{"compound": "InAuO2", "space_group": "P63/mmc", "method": "DFT (r2SCAN)", "cell volume per atom [Å³ per atom]": 14.7}